First-principles data

crystal	symmetry	system	method	remark	result
AlSb (aluminum antimonide)	F-43m, #216	under uniaxial tension along [100], all other stress components relaxed	r²SCAN	-	small-strain Young's modulus 60 GPa
InGaZnO4 (IGZO)	P2/m, #10	W atom occupying a Ga lattice site (WGa), Ga and Zn ordered in rows, charge +1, spin 1, about Cs symmetry, nucleus: Zn with 4 O at 1.95 to 2.03 Å, 3.24 Å from the atom with the most spin, mean of 2 alike	DD-PBE0 on HSE06 geometries	the sign means little, as η is near 1	zinc-67 nuclear quadrupole coupling constant (NQCC) 8.70 MHz
substitutional C at one Se site next to a vacant Se site in the same Se plane of freestanding single-layer 2H-MoSe2	-	-	r²SCAN+rVV10	a lower bound, as the guest's own compounds aren't counted; not checked against measurements	formation energy of the defect in its neutral state, Mo-rich, with C from graphite 4.15 eV; formation energy of the defect in its neutral state, Se-rich, with C from graphite 6.19 eV
amorphous In-Ga-Zn oxide (In:Ga:Zn = 3:2:1)	-	Ga atom (with a share of the trapped electrons; neighbours O at 1.88, 1.89 and 1.98 Å; nearest metal Ga at 2.60 Å; 1.68 Å from the defect) at an O vacancy (charge 0; the missing O was bonded to 1 In and 2 Ga; nearest metals Ga at 1.5 Å, Ga at 1.7 Å, In at 2.7 Å, Ga at 3.3 Å and Zn at 3.6 Å)	r²SCAN	not checked against measurements; a learned potential made the glass; with the core hole its sign may differ	Ga 1s XPS binding energy shift (initial-state approximation) referenced to the mean of all Ga sites in the defect-free film 0.16 eV; initial-state Ga 1s core-level binding energy shift relative to the same atom in the defect-free structure 0.11 eV
HfSiO4	I41/amd	Al on Si's site next to Ti on Hf's site, charge +1, spin 1, about C1 symmetry, nucleus: O with 1 Al at 1.76 Å, 1 Ti at 1.95 Å and 1 Hf at 2.81 Å, 2.89 Å from the atom with the most spin	PBEsol on HSE06 geometries	-	¹⁷O isotropic hyperfine coupling constant -19.0 MHz; anisotropic ¹⁷O hyperfine coupling constant b (A∥ = a + 2b) -34.5 MHz; e²qQ/h for ¹⁷O -7.02 MHz; ∫(ρ↑ − ρ↓) dV over the atom's Voronoi cell 0.545 electrons
monoclinic zirconia	P21/c, #14	Ge-Y pair (GeZr–YZr), net charge -1 e	r²SCAN	such values missed their lab check	initial-state O 1s core-level binding-energy shift relative to the perfect crystal (single atom 3.1 Å from the defect center, lower value of the 2 inequivalent sites at that distance) -0.43 eV; initial-state O 1s core-level shift (CLS, binding-energy scale) from pristine bulk for one atom in the shell 3.1 Å from the defect center, higher in value of the shell's 2 site classes -0.05 eV; initial-state O 1s core-level binding-energy shift relative to the perfect crystal (single atom 3.4 Å from the defect center, lower value of the 2 inequivalent sites at that distance) -0.88 eV; initial-state O 1s core-level shift (CLS, binding-energy scale) from pristine bulk for one atom in the shell 3.4 Å from the defect center, higher in value of the shell's 2 site classes 0.05 eV; initial-state O 1s core-level binding-energy shift relative to the perfect crystal (single atom 3.9 Å from the defect center, lower value of the 2 inequivalent sites at that distance) -0.36 eV; initial-state O 1s core-level shift (CLS, binding-energy scale) from pristine bulk for one atom in the shell 3.9 Å from the defect center, higher in value of the shell's 2 site classes -0.03 eV
bare (0001) β-Si3N4	-	Si atom (in C2H8NSi; bonded to 2 H and N, and to N of the surface) of reacted SiH3(NMe2) (split into C2H8NSi (on N and Si) and H (on Si)), coverage 0.67 × 10¹⁴ cm⁻²	HSE06 ΔSCF on r²SCAN+rVV10 geometries	not checked against measurements; the surface is metastable, as it has a lower form; other products may be lower	core-level Si 2p3/2 binding-energy shift (relative to Si bonded to 3 H and N in gaseous SiH3(NMe2)) 0.76 eV
Al3Zr	I4/mmm	free-standing 0.44 nm thick (101) film, D023 structure, 9 atomic layers, both faces Al-terminated and cut 0.49 Å above the next Al layer	PBEsol on rescaled r²SCAN geometries	the relaxation wasn't fully converged; functionals differ widely on its moments	largest local magnetic moment on any atom 0.00 μB